DFT results

cubic CoSi₂ (110) on orthorhombic Ca₂Ga₂O₅ (010) / r2SCAN+rVV10 (remark: this method failed a lab check: work of separation) / work of separation (WoS): 1.91 J/m2